First-principles data

formula, case, theory, remark, ionization energy (IE) from the bulk VBM to the higher of the two faces' vacuum levels [eV], ionization energy from the bulk VBM at the surface with the lower vacuum level [eV]
free-standing (112) slab of tetragonal (P42/nmc) Hf₀.₅Zr₀.₅O₂ with 8 cation layers, "indexing cell: 3.6 × 3.6 × 5.2 Å, cation order: alternating Hf/Zr planes, H₂O coverage: 5 per 37 Å² cell on each face", one-shot HSE06 on r2SCAN+rVV10 orbitals and geometries, this method missed its lab check; it may have no barrier to the lower form; some molecules are loosely bound and turn easily; sensitive to the arrangement of H; only metastable; the k-mesh can miss a band edge, 7.15, 6.70